Computed values

crystal & system & theory & remark & activation barrier relative to the adsorbed state [eV] & transition-state energy relative to the separated reactants [eV] \\
\hline
amorphous SiO2 with 4.1 F per nm² & reaction BuSH → SBu* + H* (by S-H scission, opening one of the surface's Si-O bonds; BuSH = butanethiol), 1.45 nm² cell & HSE06-D3(BJ)//r2SCAN+rVV10 & r2SCAN+rVV10 missed its lab check on barriers; an unconfirmed saddle; one patch of a glass that a learned potential made; the slab has a lower form & 1.69 & 0.96 \\